First-principles data

CoGe3Pt4 [I4/mmm]
functional: hybrid DFT (HSE06)
net moment: 0.00 μB per atom

VMnAl2 [P4/mmm]
functional: HISS
net moment: 0.99 μB per atom

Al4MnPd2 [R-3m], opposite spins on successive (10-10) layers
functional: DFT (PBEsol)
net moment: 0.00 μB per atom

YTiH6 [Fm-3m]
functional: DFT (LDA)
net moment: 0.12 μB per atom

EuPd2Si2 [P4/nmm]
functional: DFT (r2SCAN)
net moment: 1.38 μB per atom

BrFe3O8Pb4 [P4/mmm], P = 3 GPa
functional: BEEF-vdW
net moment: 0.72 μB per atom

F12FeMn3Pb2 [C2]
functional: SCAN+rVV10
net moment: 1.06 μB per atom

CoPt2Cu3 [Pmmm], +1.5% biaxial strain in the (001) plane, other dimensions held
functional: r²SCAN-L
net moment: 0.40 μB per atom